When Mg3SiTe (Pmmm) is calculated with LDA, the lowest zone-centre optic mode frequency (negative when imaginary) is -151.9 cm-1. When AgInTe2 (P-4m2) (at 1.5 GPa) is calculated with PBE, the lowest zone-centre optic mode frequency (negative when imaginary) is 27.08 cm-1. When Fe3Sn (Fm-3m) is calculated with PBE, the lowest zone-centre optic mode frequency (negative when imaginary) is 167.3 cm-1. We ran LDA on 1T-NbSe2 (P-3m1) and found that its lowest zone-centre optic mode frequency (negative when imaginary) is 153.7 cm-1. We ran PBE on a two-dimensional crystal of WS2 (+0.8% uniaxial strain in its plane, at right angles to a shortest lattice vector) and found that its lowest zone-centre optic mode frequency (negative when imaginary) is 285.2 cm-1. When NbTaW2Mo4 (R-3m) is calculated with PET-OMat-S (machine-learned potential), the lowest zone-centre optic mode frequency (negative when imaginary) is 126.4 cm-1. When Mg2PBr (R3m) is calculated with vdW-DF-cx, the lowest zone-centre optic mode frequency (negative when imaginary) is 53.04 cm-1. We ran PBEsol on ordered Si0.25Ge0.75 (P-6m2) and found that its lowest zone-centre optic mode frequency (negative when imaginary) is 49.77 cm-1. When a sheet of W2Se3S is calculated with PET-MAD-S 1.6 (machine-learned potential), the lowest zone-centre optic mode frequency (negative when imaginary) is 107.0 cm-1. When rutile-type ZrO2 (P42/mnm) (+2.4% biaxial strain in the (001) plane) is calculated with PET-MAD-S 1.6 (machine-learned potential), the lowest zone-centre optic mode frequency (negative when imaginary) is 125.1 cm-1. When unstrained ScPb2TaO6 (perovskite) is measured, the refractive index is 2.443 (single crystal, at 700 nm, prism critical angle). We ran PBEsol on ScPb2TaO6 (Pmm2) (-1% biaxial strain in the (001) plane) and found that its lowest zone-centre optic mode frequency (negative when imaginary) is -58.74 cm-1, its orientationally averaged electronic relative permittivity ε_r,∞ is 6.376 and its long-wavelength refractive index n_∞ averaged over polarisation directions is 2.525. We ran PET-MAD-S 1.6 (machine-learned potential) on a two-dimensional crystal of ordered Hf0.5Zr0.5Se2 (+2% biaxial strain in its plane) and found that its lowest zone-centre optic mode frequency (negative when imaginary) is 53.72 cm-1.